formula, space group, case, theory, result
iridium cobalt nickel germanide IrCo3Ni4Ge4, "P3m1, #156", -, DFT-PBEsol, D(E) averaged from about 0.4 eV below to about 0.4 eV above EF 0.790 states/eV per atom; spin polarization around the Fermi energy -5.47 %; largest local magnetic moment (spin contribution) 0.395 μ_B
Mg2GdAg, I4/mmm, at 4.5 GPa, DFT-r2SCAN, D(E) averaged from about 0.4 eV below to about 0.4 eV above EF 0.401 states/eV per atom; largest local magnetic moment (spin contribution) 7.042 μ_B
Mn-Au-In compound MnAu2In, "Pmmm, #47", -, WC, D(E) averaged from about 0.4 eV below to about 0.4 eV above EF 0.507 states/eV per atom; largest local magnetic moment (spin contribution) 3.655 μ_B
lanthanum manganese platinum germanide LaMnPtGe2, "I-4m2, #119", -2% biaxial strain in the (001) plane, mBEEF, D(E) averaged from about 0.4 eV below to about 0.4 eV above EF 0.417 states/eV per atom; largest local magnetic moment (spin contribution) 3.866 μ_B